First-principles data

Task: estimate the PBE result for the (100) surface of TaNbAsP (Imm2) (5.0 Å film).
Answer: N(E) within ~0.2 eV of EF 0.786 states/eV per atom

Q: What does PBE give for the (1 0 0) facet of orthorhombic Al2Mg (#63) (8.3 Å thin film) (remark: doubtful)?
A: The N(E) within ~0.2 eV of EF is 0.358 states/eV per atom.

Q: What does PBE give for tetragonal Zr5CN4 (#139)?
A: The N(E) within ~0.2 eV of EF is 0.307 states/eV per atom, the Voigt–Reuss–Hill shear modulus is 156.3 GPa, the E_Hill is 386.4 GPa, the elastic constant C11 is 444.5 GPa, the elastic constant C12 is 178.7 GPa and the elastic constant C13 is 111.0 GPa.

Task: estimate the WC result for the (0 1 0) facet of monoclinic Al3Ni (#11) (8.6 Å thin film) (remark: doubtful).
Answer: N(E) within ~0.2 eV of EF 0.346 states/eV per atom

Q: What does LDA give for tetragonal Zn2MnCa (#129)?
A: The N(E) within ~0.2 eV of EF is 0.747 states/eV per atom, the DOS spin polarization near EF is -49.42 % and the maximum spin magnetic moment on a single atom is 3.038 μB.

Q: What does PBEsol give for the (1 0 0) facet of orthorhombic Fe2SrO3 (#65) (3.8 Å thin film) (remark: doubtful)?
A: The N(E) within ~0.2 eV of EF is 0.615 states/eV per atom and the DOS spin polarization near EF is -93.60 %.

Task: estimate the PBE result for the (0 1 0) facet of orthorhombic Ru2RbGe2 (#70) (10.6 Å thin film).
Answer: N(E) within ~0.2 eV of EF 0.649 states/eV per atom

Q: What does PBE give for InGaNAs (P3m1)?
A: The N(E) within ~0.2 eV of EF is 0.106 states/eV per atom.